Computed values

crystal; space group; method; volume [Å³ per atom]
Sc₂Co₄SnGe; P4/nmm, no. 129; PET-OMat-S (machine-learned potential); 14.1
Ag₂Cu₅; R3̄m, no. 166; HSE; 13.8